Calculated properties

compound  symmetry  functional  mean atomic volume [A^3/atom]
CsRb3H4  Pm-3m  GGA-PBE  29.0